DFT results

At the DFT (PBE) level, a nanosheet of MoS2 (in-plane ε_xx = ε_yy = +2.4%) shows a mean NN distance of 2.431 Å, a thickness between the outermost atoms of 3.077 Å, a smallest first-neighbour distance of sulfur of 2.431 Å and a longest S–neighbour distance in the first coordination sphere of 2.431 Å.